DFT results

Au2RuO6 (P-4n2) by DFT-r2SCAN → total magnetic moment per atom 0.00 μ_B/atom
Nb2PdSn2 (Pmna) by DFT-r2SCAN → E$_{f}$ -0.26 eV atom⁻¹
triclinic ScVMoO$_{7}$ (P$\bar{1}$) by r2SCAN+rVV10 → calculated density 3.37 g cm⁻³, decomposition energy (negative if stable) 46 meV atom⁻¹, energy of cohesion 6.21 eV atom⁻¹
monoclinic Ca$_{3}$Sb (C2/m) by DFT-r2SCAN (remark: the magnetic order is undecided) → total magnetic moment per atom 0.02 μ_B/atom
tetragonal ZnSiO$_{3}$ (zinc metasilicate) (I$\bar{4}$m2) by DFT-r2SCAN → total magnetic moment per atom 0.00 μ_B/atom
CoRhGe (Pnma) by DFT-PBEsol → site magnetic moment (max.) 0.73 Bohr magnetons, saturation magnetization 0.23 T, modulus of the electron spin polarization P(E$_{F}$) 27 %, energy of the lowest non-ferromagnetic order relative to the ferromagnetic state 5 meV per magnetic atom
monoclinic Ru$_{2}$O$_{2}$(SO$_{4}$) (P2/c) by r2SCAN+rVV10 → calculated density 4.77 g cm⁻³, decomposition energy (negative if stable) 242 meV atom⁻¹, energy of cohesion 4.71 eV atom⁻¹
tetragonal Bi$_{4}$Fe$_{2}$O$_{9}$ (P$\bar{4}$2$_{1}$c) by r2SCAN+U → calculated density 8.32 g cm⁻³, decomposition energy (negative if stable) 124 meV atom⁻¹